First-principles data

Formula & Case & Functional & Remark & Result \\
\hline
clean (110) surface of molybdenum & band of the wag of CH2 bonded to three Mo (one mode per cell) at the reacting site after the step Me* → CH2* + H* (earlier: Me is adsorbed alone), 1.1 nm² surface cell & rev-vdW-DF2 & not checked against measurements; the product may have lower forms & infrared intensity per cell for polarization perpendicular to the surface 0.0 km/mol \\
Q³ α-cristobalite SiO2(101) surface (4.9 SiOH nm⁻²) & band of the bend of CH bonded to two C and Ru (mixed with the C-C stretch of CH bonded to two C and Ru; wag of CH2 bonded to two C; the highest in wavenumber of 8 such; 2 modes per cell) at the reacting site after the step Ru(chd)(CO)3 → Ru(chd)(CO)2* + CO (chd = 1,3-cyclohexadiene), 1.6 nm² surface cell & GGA-PBEsol & not checked against measurements; the product may have lower forms & infrared intensity per cell for polarization perpendicular to the surface 4.7 km/mol \\
clean (0001) surface of ruthenium & band of the wag of H bonded to Ru and Si (the lower in wavenumber of 2 such; one mode per cell) at the reacting site before the step SiH3* → SiH2* + H* (earlier: SiH4 dissociates at its bond to H), 1.0 nm² surface cell & rev-vdW-DF2 & not checked against measurements; other bonds also changed, which the equation doesn't show & infrared intensity per cell for polarization perpendicular to the surface 0.2 km/mol \\
clean Si(001)-2×1 & band of the scissor of GeH2 bonded to Ge (mixed with the scissor of GeH2 bonded to two Ge; one mode per cell) at the reacting site after the step Ge2H6(g) → Ge2H5* + H* (at the two atoms of one dimer (bare Ge and bare Ge)), 2.4 nm² cell & GGA-PBEsol & not checked against measurements; the product may have lower forms & infrared intensity per cell for polarization perpendicular to the surface 0.2 km/mol \\
NH2/NH-terminated β-Si3N4(0001) (6.0 NH2 nm⁻², 6.0 NH nm⁻²) & band of the N-H stretch of weakly hydrogen-bonded NH2 bonded to Hf and Si (the higher in wavenumber of 2 such; one mode per cell) at the reacting site after the step N-H* + HfBr4 → N-HfBr3* + HBr, 1.5 nm² surface cell & GGA-PBEsol & not checked against measurements; the product may have lower forms; rough, from few k-points & I_IR per cell (in-plane, x + y) 220 km/mol \\
hydroxylated m-HfO2(-111) (2.3 terminal OH and 2.3 μ-OH per nm²) & band of the Hf-O stretch of OH bonded to two Hf (the lower in wavenumber of 2 such; one mode per cell) at the reacting site before the step O-H* + O-HfCl3* → (O)2HfCl2* + HCl (earlier: HfCl4 binds at O-H and loses Cl as HCl), 1.3 nm² surface cell & r2SCAN+rVV10 & not checked against measurements; less sure, as it couples to atoms that were held & infrared intensity per cell for polarization perpendicular to the surface 4.9 km/mol \\
clean (111) surface of iridium & band of the antisymmetric C-H stretch of CH3 bonded to Pt (4 modes per cell) at the reacting site after the step Pt(MeCp)Me3 → Pt(MeCp)Me2* + Me*, 1.0 nm² surface cell & rev-vdW-DF2 & not checked against measurements; other bonds also changed, which the equation doesn't show; the product may have lower forms & infrared intensity per cell for polarization perpendicular to the surface 12 km/mol \\
amorphous InGaZnO4 surface carrying 6.9 × 10¹⁴ OH/cm² & band of the bend of OH bonded to Ga and In (the higher in wavenumber of 2 such; one mode per cell) at the reacting site after the step O-SiH3* + H2O → O-SiH2(OH)* + H2 (earlier: SiH3(NiPr2) binds at O-H and loses NiPr2 as HNiPr2), 1.2 nm² surface cell & GGA-PBEsol & not checked against measurements; one small patch, and a learned potential made the glass; the product may have lower forms; rough, from few k-points & I_IR per cell (in-plane, x + y) 140 km/mol \\
clean Si0.25Ge0.75(001)-2×1 & band of the Si-Si stretch of SiH bonded to two Cl and Si (mixed with the symmetric Si-Cl stretch of Cl bonded to Si; motion of the slab's own bonds; one mode per cell) at the reacting site after the step SiH2Cl2(g) → SiHCl2* + H* (at the two atoms of one dimer (bare Si and bare Si)), 2.5 nm² surface cell & r2SCAN+rVV10 & not checked against measurements; the product may have lower forms & infrared intensity per cell for polarization perpendicular to the surface 6.0 km/mol \\
Ge(100)-2×1 saturated with one SH and one H per dimer (SH groups aligned on one side of the row) & band of the bend of SH bonded to Ge and Hf (the higher in wavenumber of 2 such; one mode per cell) at the reacting site after the step S-H* + HfCl4 → S-HfCl3* + HCl, 1.3 nm² surface cell & r2SCAN+rVV10 & not checked against measurements; the product may have lower forms & infrared intensity per cell for polarization perpendicular to the surface 0.0 km/mol \\
clean (111) surface of aluminum & band of the Mo-F stretch of F bonded to Mo (mixed with the Al-F stretch of F bonded to Al and Mo; one mode per cell) at the reacting site after the step MoF6 → MoF5* + F*, 1.1 nm² surface cell & GGA-PBEsol & not checked against measurements; the product may have lower forms & infrared intensity per cell for polarization perpendicular to the surface 140 km/mol \\
hydroxylated α-Al2O3(0001) surface with 15.3 bridging OH groups per nm² & band of the symmetric Mo-Cl stretch of Cl bonded to Mo (mixed with the motion of the slab's own bonds; skeletal bend at Mo bonded to three Cl and two O; one mode per cell) at the reacting site after the step O-MoCl4* + H2O → O-MoCl3(OH)* + HCl (earlier: MoCl5 binds at O-H and loses Cl as HCl), 1.4 nm² surface cell & GGA-PBEsol & not checked against measurements; the product may have lower forms; less sure, as it couples to atoms that were held & infrared intensity per cell for polarization perpendicular to the surface 5.9 km/mol \\